We ran DFT-r2SCAN on CsWBr6 (I-4m2) (remark: the magnetic order is undecided) and found that its largest site-resolved magnetic moment is 0.65 Bohr magnetons, its saturation magnetization is 0.04 T and its energy of the lowest non-ferromagnetic order relative to the ferromagnetic state is 1 meV per magnetic atom. When FeGe3 (P-1) is calculated with DFT-r2SCAN, the largest site-resolved magnetic moment is 1.19 Bohr magnetons, the saturation magnetization is 0.00 T, the magnitude of the spin polarisation of the Fermi-level density of states is 0.00 % and the energy of the lowest non-ferromagnetic order relative to the ferromagnetic state is -32 meV per magnetic atom. We ran DFT-r2SCAN on CoSi$_{35}$C$_{36}$ (P3m1) (remark: the magnetic order is undecided) and found that its largest site-resolved magnetic moment is 0.93 Bohr magnetons, its saturation magnetization is 0.02 T, its magnitude of the spin polarisation of the Fermi-level density of states is 100 % and its energy of the lowest non-ferromagnetic order relative to the ferromagnetic state is 0.0 meV per magnetic atom. We ran r2SCAN+rVV10 on Ca$_{5}$Sn$_{2}$Bi (I4/mcm) and found that its largest site-resolved magnetic moment is 0.05 Bohr magnetons and its saturation magnetization is 0.00 T. When ZrV$_{3}$O$_{9}$ (Cc) is calculated with r2SCAN+U (remark: the magnetic order is undecided), the largest site-resolved magnetic moment is 0.58 Bohr magnetons, the saturation magnetization is 0.05 T and the energy of the lowest non-ferromagnetic order relative to the ferromagnetic state is 0.0 meV per magnetic atom. We ran DFT-r2SCAN on La$_{2}$IrGe$_{2}$ (C2/m) (remark: the magnetic order is undecided) and found that its largest site-resolved magnetic moment is 0.18 Bohr magnetons, its saturation magnetization is 0.00 T, its magnitude of the spin polarisation of the Fermi-level density of states is 0.00 % and its energy of the lowest non-ferromagnetic order relative to the ferromagnetic state is -4 meV per magnetic atom. When Cr$_{2}$Rh$_{3}$ (Cmcm) is calculated with r2SCAN+rVV10, the largest site-resolved magnetic moment is 2.62 Bohr magnetons, the saturation magnetization is 0.00 T, the magnitude of the spin polarisation of the Fermi-level density of states is 0.00 % and the energy of the lowest non-ferromagnetic order relative to the ferromagnetic state is -218 meV per magnetic atom. When FeIn$_{31}$Te$_{16}$S$_{32}$ (Cm) is calculated with r2SCAN+rVV10 (remark: the magnetic order is undecided), the largest site-resolved magnetic moment is 3.58 Bohr magnetons, the saturation magnetization is 0.02 T and the energy of the lowest non-ferromagnetic order relative to the ferromagnetic state is 0.0 meV per magnetic atom. When V$_{6}$CoGe (Pm$\bar{3}$) is calculated with DFT-r2SCAN, the largest site-resolved magnetic moment is 1.02 Bohr magnetons, the saturation magnetization is 0.00 T, the magnitude of the spin polarisation of the Fermi-level density of states is 0.00 % and the energy of the lowest non-ferromagnetic order relative to the ferromagnetic state is -18 meV per magnetic atom. We ran DFT-r2SCAN on NbZn$_{15}$Sn$_{16}$As$_{24}$N$_{8}$ (P1) and found that its largest site-resolved magnetic moment is 0.71 Bohr magnetons, its saturation magnetization is 0.00 T, its magnitude of the spin polarisation of the Fermi-level density of states is 0.00 % and its energy of the lowest non-ferromagnetic order relative to the ferromagnetic state is -5 meV per magnetic atom. We ran r2SCAN+U on CrTiNbO$_{6}$ (P4$_{2}$nm) and found that its largest site-resolved magnetic moment is 2.41 Bohr magnetons, its saturation magnetization is 0.00 T and its energy of the lowest non-ferromagnetic order relative to the ferromagnetic state is -4 meV per magnetic atom. We ran r2SCAN+U on CrHfF$_{6}$ (I4/mmm) and found that its largest site-resolved magnetic moment is 3.17 Bohr magnetons, its saturation magnetization is 0.00 T and its energy of the lowest non-ferromagnetic order relative to the ferromagnetic state is -1 meV per magnetic atom.